Within AM05, the S_N defect (3-fold site) in Hf3 N2 O3 (Cmc2_1, #36) (1-in-8 replacement) is found to have a theoretical largest gap near EF of 2.850 eV and a theoretical energy of the lowest unoccupied state relative to the highest occupied state of 0.000 eV.